When a single V adatom on Hf(0001) is calculated with GGA-PBEsol, the distance to the nearest Hf atom (at its lowest site) is 2.69 Å, the height above the clean surface's outermost atom (at its lowest site) is 1.97 Å, the magnitude of its Hirshfeld spin moment (at its lowest site) is 2.83 μB and the energy in the hcp hollow less that in the fcc hollow is 0.010 eV.

When N at an interstitial site (N(i)) in α-molybdenum ditelluride is calculated with r2SCAN+rVV10 (remark: the spin is unsure; a lower state may be missing), the unpaired electrons (charge +1) is 0.0, the unpaired electrons (charge 0) is 1, the unpaired electrons (charge -1) is 0.0 and the local moment on the N atom (charge 0, in its PAW sphere) is 0.46 μB.

When a surface F atom (bonded to Al, and to Ti of the adsorbate; 0.2 Å below the adsorbate-free surface's top heavy atom; one of 2 alike) beside intact adsorbed TiCl4 on F-covered AlN(0001) (3 F per 4 topmost Al) (surface concentration Γ = 1.00 nm⁻²) is calculated with PBEsol ΔSCF on r2SCAN+rVV10 geometries (remark: its lab check passed, but had no case like this; the slab has an unscreened polarization field; the slab's own field lowers the top's lines by roughly 0.55 eV against the substrate's; a bond of the surface opens), the core-level F 1s binding energy (from the vacuum level of the adsorbate-free surface, calibrated to one measured line) is 692.13 eV.

When the etch reaction FeCl2(s) + TMEDA(g) → FeCl2(TMEDA)(g) (TMEDA = tetramethylethylenediamine) of bulk FeCl2 [C2/m] is calculated with rev-vdW-DF2//r2SCAN+rVV10 (remark: only r2SCAN+rVV10 has a lab check's verdict), the overall reaction energy per atom removed is -0.16 eV.